Formula, Symmetry, Method, Result
PdGa2S4, P42/mnm, r²SCAN+rVV10, calculated density 4.12 g cm⁻³; energy relative to competing phases 32 meV atom⁻¹; energy of cohesion 3.94 eV atom⁻¹
ordered CaGe0.5Si0.5N2, Pc, r²SCAN, calculated density 3.79 g cm⁻³; energy relative to competing phases 13 meV atom⁻¹; energy of cohesion 5.09 eV atom⁻¹
Mn2Ni2Pt3Au, Pmmm, GGA-PBE, calculated density 14.68 g cm⁻³; energy relative to competing phases 37 meV atom⁻¹; energy of cohesion 4.85 eV atom⁻¹; total DOS at the Fermi energy 0.83 per eV per atom
LiCuAu2, P4/mmm, r²SCAN, calculated density 13.29 g cm⁻³; energy relative to competing phases -1 meV atom⁻¹; energy of cohesion 3.40 eV atom⁻¹; total DOS at the Fermi energy 0.25 per eV per atom